* α-cristobalite SiO2(101) slab bearing 4.9 single silanols (≡Si-OH) per square nanometer of surface, band of the Si-O stretch of OH bonded to Hf and Si (one mode per cell) at the reacting site before the step O-HfBr3* + H2S → O-HfBr2(SH)* + HBr (earlier: HfBr4 binds at O-H and loses Br as HBr), computational cell 1.6 nm² in area: r2SCAN+rVV10 (remark: not checked against measurements; less sure, as it couples to atoms that were held) out-of-plane IR intensity per cell 52 km/mol
* (NH2 + H)/Si(100)-(2×1) with one pair on every dimer and all pairs oriented alike along the row, band of the Si-N stretch of NH2 bonded to Si (4 modes per cell), computational cell 1.2 nm² in area: rev-vdW-DF2 (remark: not checked against measurements) out-of-plane IR intensity per cell 37 km/mol
* clean Ru(0001), band of the Ru-F stretch of F bonded to Ru and W (mixed with the skeletal bend at W bonded to five F and three Ru; one mode per cell) at the reacting site before the step WF5* → WF4* + F* (earlier: WF6 dissociates at its bond to F), computational cell 1.0 nm² in area: PBEsol (remark: not checked against measurements) out-of-plane IR intensity per cell 3.4 km/mol
* β-phase Si3N4 (10-10) surface with areal densities of 4.5 NH2/nm² and 4.5 NH/nm², band of the Si-N stretch of NH2 bonded to Hf and Si (mixed with the rock of NH2 bonded to Hf and Si; one mode per cell) at the reacting site after the step N-H* + HfCl4 → N-HfCl3* + HCl, computational cell 1.3 nm² in area: PBEsol (remark: not checked against measurements; the product may have lower forms; rough, from few k-points) per-cell infrared absorption intensity summed over x and y in the surface plane 26 km/mol
* amorphous InGaZnO4 slab bearing 6.9 OH per square nanometer of surface, band of the bend of OH bonded to Ga and In (the 3rd highest in wavenumber of 3 such; one mode per cell) at the reacting site after the step O-H* + MoO2Cl2 → O-MoO2Cl* + HCl, computational cell 1.2 nm² in area: PBEsol (remark: not checked against measurements; one small patch, and a learned potential made the glass; the product may have lower forms; rough, from few k-points) per-cell infrared absorption intensity summed over x and y in the surface plane 61 km/mol
* clean Ir(111), band of the C-C stretch of CH bonded to two C and Ir (mixed with the bend of CH bonded to two C and Ir; the higher in wavenumber of 2 such; one mode per cell) at the reacting site before the step C5H5* + H* → CpH (earlier: CpH dissociates at a bond to H), computational cell 1.0 nm² in area: r2SCAN+rVV10 (remark: not checked against measurements) out-of-plane IR intensity per cell 0.1 km/mol
* hydroxylated (001) surface of monoclinic HfO2 with 7.6 bridging OH groups per nm², band of the bend of OH bonded to two Hf (the 3rd highest in wavenumber of 4 such; 3 modes per cell) at the reacting site after the step O-H* + MoO2Cl2 → O-MoO2Cl* + HCl, computational cell 1.1 nm² in area: PBEsol (remark: not checked against measurements; the product may have lower forms; rough, from few k-points) per-cell infrared absorption intensity summed over x and y in the surface plane 950 km/mol
* clean (001) surface of Si0.75Ge0.25, 2×1-reconstructed, band of the Si-H stretch of SiH bonded to three Si (one mode per cell) at the reacting site after the step PH3(g) → PH2* + H* (at the two atoms of one dimer (bare Si and bare Si)), computational cell 2.4 nm² in area: PBEsol (remark: not checked against measurements; the product may have lower forms) out-of-plane IR intensity per cell 9.2 km/mol